{"compound": "Ta2Au9Ni", "space_group": "P4/mmm, No. 123", "method": "rMGGAC", "average DOS within approximately ±0.4 eV of the Fermi level [states/eV per atom]": 1.087}
{"compound": "V2PdAgS4", "space_group": "P312", "method": "GGA-PBEsol", "average DOS within approximately ±0.4 eV of the Fermi level [states/eV per atom]": 0.467}
{"compound": "Pb5SnSe4Te2", "space_group": "Pm, No. 6", "method": "GGA-PBEsol", "average DOS within approximately ±0.4 eV of the Fermi level [states/eV per atom]": 0.266}
{"compound": "In5Ga2SbN8", "space_group": "P3m1, No. 156", "method": "r²SCAN", "average DOS within approximately ±0.4 eV of the Fermi level [states/eV per atom]": 0.111}
{"compound": "La3YAu4Pb4", "space_group": "C2/m", "system": "on the lattice of La3YAu4Ge4", "method": "r2SCAN+SOC", "average DOS within approximately ±0.4 eV of the Fermi level [states/eV per atom]": 0.459}
{"compound": "V8O15", "space_group": "P-1", "method": "r²SCAN", "average DOS within approximately ±0.4 eV of the Fermi level [states/eV per atom]": 0.401, "spin polarization around the Fermi energy [%]": 99.81, "maximum site-projected spin moment [Bohr magnetons]": 1.202}
{"compound": "NbMn8Co3", "space_group": "P3m1, No. 156", "method": "LDA", "average DOS within approximately ±0.4 eV of the Fermi level [states/eV per atom]": 1.391, "spin polarization around the Fermi energy [%]": 4.68, "maximum site-projected spin moment [Bohr magnetons]": 1.050}
{"compound": "Ta8Co3NiAl12", "space_group": "R-3m, No. 166", "system": "pressure: 2.5 GPa", "method": "GGA-PBEsol", "average DOS within approximately ±0.4 eV of the Fermi level [states/eV per atom]": 0.728}
{"compound": "ScV2B6", "space_group": "P63/mmc", "method": "OFR2", "average DOS within approximately ±0.4 eV of the Fermi level [states/eV per atom]": 0.314, "total energy with respect to the P6/mmm configuration with 50% unlike-atom pairs [meV/atom]": -4.016}
{"compound": "CoNi2Sn8", "space_group": "P-1", "method": "GGA-PBEsol", "average DOS within approximately ±0.4 eV of the Fermi level [states/eV per atom]": 0.484, "modulus of rigidity (Hill average) [GPa]": 29.16, "Young's modulus E in the Hill approximation [GPa]": 78.16, "VRH Poisson's ratio": 0.340, "polycrystalline longitudinal elastic wave velocity v_l [km s⁻¹]": 3.888, "polycrystalline transverse sound velocity [km s⁻¹]": 1.913}
{"compound": "Mn3NbZn8", "space_group": "P3m1, No. 156", "system": "pressure: 15 GPa", "method": "GGA-PBEsol", "average DOS within approximately ±0.4 eV of the Fermi level [states/eV per atom]": 0.561, "spin polarization around the Fermi energy [%]": -18.36, "maximum site-projected spin moment [Bohr magnetons]": 2.817}
{"compound": "NbSeS", "space_group": "Pm", "method": "BEEF-vdW", "average DOS within approximately ±0.4 eV of the Fermi level [states/eV per atom]": 0.599}
{"compound": "CuRh5Al9", "space_group": "R3, No. 146", "system": "pressure: 9 GPa", "method": "LAK", "average DOS within approximately ±0.4 eV of the Fermi level [states/eV per atom]": 0.393}
{"compound": "TaWMo2Se8", "space_group": "P-6m2, No. 187", "system": "biaxial ε_∥ = -3%, (0001) plane", "method": "r2SCAN+rVV10", "average DOS within approximately ±0.4 eV of the Fermi level [states/eV per atom]": 0.229, "strain energy per atom [meV/atom]": 28.88, "direction-averaged in-plane stress σ_ip (positive for tension) [GPa]": -7.552}
{"compound": "VNi3", "space_group": "R-3m", "system": "on the lattice of NbNi3", "method": "GGA-PBEsol", "remark": "doubtful: the average over energy may be far from the value at the Fermi level itself, and can even change the other way", "average DOS within approximately ±0.4 eV of the Fermi level [states/eV per atom]": 1.251}
{"compound": "Ag3AuSb4Te4", "space_group": "P-1", "system": "P-1 order with 33% unlike pairs", "method": "r²SCAN", "average DOS within approximately ±0.4 eV of the Fermi level [states/eV per atom]": 0.279}
{"compound": "Ni9ZnBi2", "space_group": "P4/mmm, No. 123", "system": "constrained to the Ni9ZnSb2 lattice", "method": "GGA-PBEsol", "average DOS within approximately ±0.4 eV of the Fermi level [states/eV per atom]": 0.760, "spin polarization around the Fermi energy [%]": -7.69, "modulus of rigidity (Hill average) [GPa]": 86.22, "Young's modulus E in the Hill approximation [GPa]": 229.3, "stiffness matrix element C11 [GPa]": 320.8, "stiffness matrix element C12 [GPa]": 173.8}
{"compound": "Zr6FeCd5", "space_group": "Immm", "system": "at 4 GPa", "method": "HSE", "average DOS within approximately ±0.4 eV of the Fermi level [states/eV per atom]": 0.389}
{"compound": "tetragonal Mo5Si3", "system": "+1.5% uniaxial deformation along [110]", "method": "r²SCAN", "average DOS within approximately ±0.4 eV of the Fermi level [states/eV per atom]": 0.611, "strain energy per atom [meV/atom]": 3.591, "σ (uniaxial, tension positive) [GPa]": 5.435}
{"compound": "Ta2Ni3PdAu2", "space_group": "Ibam, No. 72", "system": "Ibam ordered phase, 50% dissimilar pairs", "method": "GGA-PBEsol", "average DOS within approximately ±0.4 eV of the Fermi level [states/eV per atom]": 0.721, "modulus of rigidity (Hill average) [GPa]": 68.07, "Young's modulus E in the Hill approximation [GPa]": 185.9, "ω_max(Γ) of the simulation cell [cm^-1]": 224.6, "total energy with respect to the C222-ordered phase [meV/atom]": -5.871, "VRH Poisson's ratio": 0.366}
{"compound": "VPt4Se8Te2", "space_group": "P3m1, No. 156", "method": "r2SCAN+D3(BJ)", "average DOS within approximately ±0.4 eV of the Fermi level [states/eV per atom]": 0.318, "spin polarization around the Fermi energy [%]": 40.92, "maximum site-projected spin moment [Bohr magnetons]": 1.765}
{"compound": "La2Cu2O5", "space_group": "Pbam", "system": "-2.4% biaxial strain in the (001) plane", "method": "HSE12s+SOC", "average DOS within approximately ±0.4 eV of the Fermi level [states/eV per atom]": 0.187}
{"compound": "LuCo3CuC", "space_group": "P6/mmm, No. 191", "method": "r²SCAN", "average DOS within approximately ±0.4 eV of the Fermi level [states/eV per atom]": 0.838}
{"compound": "CdZnO2", "space_group": "Pmmm, No. 47", "system": "pressure: 8 GPa", "method": "LDA", "average DOS within approximately ±0.4 eV of the Fermi level [states/eV per atom]": 0.123}